Calculated properties

With r2SCAN meta-GGA, we obtain for an O atom (bonded to 2 In and 2 Zn; 3.66 Å from the defect) at an O vacancy (charge 0; the missing O was bonded to 4 Zn; nearest metals Zn at 1.5 Å, Zn at 1.9 Å, Zn at 2.2 Å, Zn at 2.3 Å and Zn at 3.3 Å) in amorphous In-Zn oxide (In:Zn = 1:3) (remark: such values missed their lab check; a learned potential made the glass; includes a lasting rearrangement of the glass; the sign means little, as η is near 1) a ¹⁷O C_Q of 3.17 MHz and a η (EFG) of 0.92.
Calculations on an O atom (bonded to 2 In and 2 Zn; to 1 In and 2 Zn without the defect; 1.89 Å from the defect) at an O vacancy (charge 0; the missing O was bonded to 1 In, 1 Ga and 2 Zn; nearest metals Zn at 1.7 Å, Zn at 1.7 Å, Ga at 1.7 Å, In at 2.4 Å and In at 3.4 Å) in amorphous phase of InGaZnO₄ (270 K/ps quench) with r2SCAN meta-GGA (remark: such values missed their lab check; a learned potential made the glass; includes a lasting rearrangement of the glass) yield a ¹⁷O C_Q of -2.06 MHz and a η (EFG) of 0.49.
With r2SCAN meta-GGA, we obtain for an O atom (bonded to 4 Zn; 3.52 Å from the defect) at interstitial H (charge -1; as a hydroxyl; nearest metals Zn at 2.4 Å, Zn at 2.5 Å, Zn at 2.6 Å, Ga at 2.6 Å and Zn at 3.0 Å) in amorphous In-Ga-Zn-O (In:Ga:Zn = 1:3:6) (remark: such values missed their lab check; a learned potential made the glass; metals trap two of the electrons, and in HSE06 such forms are almost never as stable as charge +1; includes a lasting rearrangement of the glass) a ¹⁷O C_Q of -2.20 MHz and a η (EFG) of 0.52.
With r2SCAN with semicore states, we obtain for an O atom (bonded to 2 In and 2 Zn at 2.01 to 2.17 Å) in amorphous In-Ga-Zn-O (In:Ga:Zn = 5:1:6) (defect-free, quenched sample 1) (remark: such values missed their lab check; a learned potential made the glass) a ¹⁷O C_Q of 2.82 MHz.
Calculations on an O atom (bonded to 1 In, 1 Ga and 1 Zn at 1.81 to 2.10 Å) in amorphous In-Ga-Zn oxide (In:Ga:Zn = 1:3:2) (defect-free, quenched sample 5) with HSE06 on r2SCAN geometries (remark: such values missed their lab check; a learned potential made the glass) yield a ¹⁷O C_Q of 4.61 MHz.
With LAK on r2SCAN geometries, we obtain for an O atom (bonded to 1 In, 1 Ga and 2 Zn; 3.49 Å from the defect) at interstitial H (charge +1; as a hydroxyl; nearest metals Zn at 2.3 Å, Zn at 2.5 Å, In at 2.7 Å, Ga at 2.9 Å and Ga at 3.0 Å) in amorphous In-Ga-Zn-O (In:Ga:Zn = 2:2:1) (remark: such values missed their lab check; a learned potential made the glass; includes a lasting rearrangement of the glass) a ¹⁷O C_Q of -2.21 MHz.
With r2SCAN meta-GGA, we obtain for an O atom (bonded to 4 In; 3.91 Å from the defect) at an O vacancy holding two H (charge 0; as two H on metals; the missing O was bonded to 3 In and 1 Ga; nearest metals Ga at 1.9 Å, In at 2.3 Å, In at 2.3 Å, In at 2.4 Å and In at 3.5 Å) in amorphous In-Ga-Zn-O (In:Ga:Zn = 5:1:3) (remark: such values missed their lab check; a learned potential made the glass) a ¹⁷O C_Q of 2.48 MHz and a η (EFG) of 0.56.
With r2SCAN meta-GGA, we obtain for an O atom (bonded to 2 In and 2 Zn; 3.87 Å from the defect) at an O vacancy (charge 0; the missing O was bonded to 2 In and 2 Zn; nearest metals Zn at 1.7 Å, In at 2.0 Å, In at 2.1 Å, Zn at 2.4 Å and In at 3.2 Å) in amorphous In-Ga-Zn-O (In:Ga:Zn = 1:1:2) (remark: such values missed their lab check; a learned potential made the glass; the sign means little, as η is near 1) a ¹⁷O C_Q of -2.82 MHz and a η (EFG) of 0.97.
With r2SCAN meta-GGA, we obtain for an O atom (bonded to 2 In and 2 Zn; 3.98 Å from the defect) at interstitial H (charge -1; as H on metal; nearest metals Ga at 1.6 Å, Zn at 2.6 Å, Zn at 2.9 Å, Zn at 3.0 Å and Zn at 3.0 Å) in amorphous In-Ga-Zn-O (In:Ga:Zn = 1:1:4) (remark: such values missed their lab check; a learned potential made the glass; usually not the lowest form at this charge) a ¹⁷O C_Q of -3.70 MHz and a η (EFG) of 0.54.
Calculations on an O atom (bonded to 2 In and 1 Zn; 3.30 Å from the defect) at interstitial H (charge +1; as a hydroxyl; nearest metals Ga at 2.5 Å, In at 2.5 Å, In at 2.6 Å, Ga at 2.7 Å and In at 2.8 Å) in amorphous In-Ga-Zn-O (In:Ga:Zn = 4:2:3) with HSE06 on r2SCAN geometries (remark: such values missed their lab check; a learned potential made the glass) yield a ¹⁷O C_Q of 3.84 MHz.
With HSE06 on r2SCAN geometries, we obtain for an O atom (neighbours Zn at 1.94 Å (which has 4 O), In at 2.05 Å (5 O), In at 2.12 Å (6 O); 3.88 Å from the defect) at an O vacancy holding one H (charge -1; as H on metal; the missing O was bonded to 4 In; nearest metals In at 2.2 Å, In at 2.2 Å, In at 2.2 Å, In at 2.3 Å and In at 3.6 Å) in amorphous In-Ga-Zn-O (In:Ga:Zn = 10:1:1) (remark: such values missed their lab check; a learned potential made the glass; it may ionize in a larger cell; metals trap two of the electrons, and in HSE06 such forms are almost never as stable as charge +1; the sign means little, as η is near 1) a ¹⁷O C_Q of -2.36 MHz and a η (EFG) of 0.91.
With HSE06 on r2SCAN geometries, we obtain for an O atom (bonded to 3 In and 1 Ga; 3.01 Å from the defect) at an O vacancy holding one H (charge +1; as H on metal; the missing O was bonded to 2 In and 2 Ga; nearest metals In at 2.0 Å, Ga at 2.3 Å, In at 2.3 Å, Ga at 2.4 Å and In at 2.9 Å) in amorphous In-Ga-Zn-O (In:Ga:Zn = 3:2:1) (remark: such values missed their lab check; a learned potential made the glass) a ¹⁷O C_Q of 1.98 MHz.
Calculations on an O atom (bonded to 4 Ga; 2.92 Å from the defect) at interstitial H (charge -1; as H on metal; nearest metals Ga at 1.5 Å, Ga at 2.9 Å, Ga at 2.9 Å, Ga at 3.0 Å and Ga at 3.0 Å) in non-crystalline Ga₂O₃ with LAK on r2SCAN geometries (remark: such values missed their lab check; a learned potential made the glass; usually not the lowest form at this charge; includes a lasting rearrangement of the glass) yield a ¹⁷O C_Q of 3.04 MHz.
With r2SCAN meta-GGA, we obtain for an O atom (bonded to 4 In; 3.85 Å from the defect) at an O vacancy holding one H (charge +1; as H on metal; the missing O was bonded to 4 In; nearest metals In at 2.0 Å, In at 2.1 Å, In at 2.4 Å, In at 2.4 Å and In at 3.7 Å) in non-crystalline In₂O₃ (remark: such values missed their lab check; a learned potential made the glass; the sign means little, as η is near 1) a ¹⁷O C_Q of -1.46 MHz and a η (EFG) of 0.96.
With r2SCAN meta-GGA, we obtain for an O atom (bonded to 3 In and 1 Ga at 1.91 to 2.20 Å) in amorphous In-Ga oxide (In:Ga = 3:1) (defect-free, quenched sample 3) (remark: such values missed their lab check; a learned potential made the glass; the sign means little, as η is near 1) a ¹⁷O C_Q of 2.42 MHz and a η (EFG) of 0.92.
Calculations on an O atom (bonded to 3 In and 1 Ga; 3.62 Å from the defect) at interstitial H (charge +1; as a hydroxyl; nearest metals In at 2.5 Å, In at 2.6 Å, In at 2.8 Å, Ga at 3.1 Å and In at 3.1 Å) in amorphous In-Ga-Zn-O (In:Ga:Zn = 4:1:1) with HSE06 on r2SCAN geometries (remark: such values missed their lab check; a learned potential made the glass) yield a ¹⁷O C_Q of 2.60 MHz.